Simulation summary

[DFT (PBEsol)] magnesium substituted for silicon at the (011) twin boundary in MnP-structured NiSi, one solute atom per 0.66 nm² (remark: not checked against measurements): min E_seg vs. substitutional solute in bulk NiSi (E_seg < 0: segregation favored) = 0.10 eV